Simulation summary

TiRhSi, slab cut parallel to the (100) plane, approximately 12 Å thick / r²SCAN / workfunction: 3.36 eV